DFT results

| crystal | symmetry | case | theory | WF [eV] |
|---|---|---|---|---|
| PtTe8 (137) surface | Fmmm | - | r2SCAN+rVV10 | 4.6 |
| Hf5Zr2N2 | C2/m | (401) surface | r²SCAN | 3.6 |
| Lu2Hg9Ge4F24 (001) surface | P-1 | - | r2SCAN+D4 | 4.7 |
| Ni3Be2Si2 (01-18) surface | R-3m | spin-restricted | r²SCAN | 5.1 |